La$_9$Mn$_2$I$_8$ [P$\bar{3}$m1] | DFT-PBE | E$_f$ -0.9 eV/atom
LiNi$_2$F$_6$ [P312] | r2SCAN+U | E$_f$ -2.3 eV/atom
Ca$_5$Au$_3$ [I4/mcm] | DFT-r2SCAN | E$_f$ -0.7 eV/atom
Ni$_3$Pb$_2$Se$_2$ shandite | DFT-r2SCAN | E$_f$ -0.3 eV/atom
KAgO$_2$ [C2/m] | r2SCAN+rVV10 | E$_f$ -0.8 eV/atom
fergusonite YNbO$_4$ | DFT-r2SCAN | E$_f$ -3.5 eV/atom
Cs$_3$Sb$_2$F$_9$ [P$\bar{3}$m1] | r2SCAN+rVV10 | E$_f$ -2.7 eV/atom
ordered Cs$_{0.75}$Rb$_{0.25}$Si [Cc], spin polarization neglected | DFT-r2SCAN | E$_f$ -0.1 eV/atom
Lu$_2$ZnTiO$_6$ [R3] | DFT-r2SCAN | E$_f$ -3.2 eV/atom
HgTcO$_4$ [R$\bar{3}$] | DFT-r2SCAN | E$_f$ -1.2 eV/atom
Ca$_2$NF [I4$_1$/amd] | DFT-r2SCAN | E$_f$ -2.3 eV/atom
PdTa$_2$Se$_6$ [C2/m] | DFT-PBE | E$_f$ -0.7 eV/atom
LiNbNi$_2$As$_2$ [I$\bar{4}$2d], spin polarization neglected | DFT-r2SCAN | E$_f$ -0.6 eV/atom
RbMn$_2$(PO$_4$)$_2$ [P$\bar{1}$] | DFT-r2SCAN | E$_f$ -2.3 eV/atom
Y$_2$U$_2$S$_3$ [R$\bar{3}$m] | DFT-HSE06 | E$_f$ -1.7 eV/atom
CsAuF$_6$ [R$\bar{3}$] | DFT-r2SCAN | E$_f$ -1.7 eV/atom